DFT results

Calculations on a neutral Ga atom on Al's site in clean (0001) face of AlN in the (2×2) aluminum-adatom phase (1.00 nm² cell) with rev-vdW-DF2//r2SCAN+rVV10 (remark: r2SCAN+rVV10 missed its lab check) yield a segregation energy from the fifth atomic layer to an adatom's place (negative if favourable) of -2.43 eV, a segregation energy from the fifth atomic layer to the top atomic layer (a site that bears an adatom) (negative if favourable) of -0.84 eV, a segregation energy from the fifth atomic layer to the top atomic layer (a threefold site) (negative if favourable) of -0.36 eV and a segregation energy from the fifth atomic layer to the third atomic layer (negative if favourable) of -0.02 eV.